Simulation summary

formula	symmetry	system	functional	substitution energy [eV]
CaLa2Se4	P2/m	Na substituting for Ca, 1 in 4	SevenNet-0 (machine-learned potential)	1.97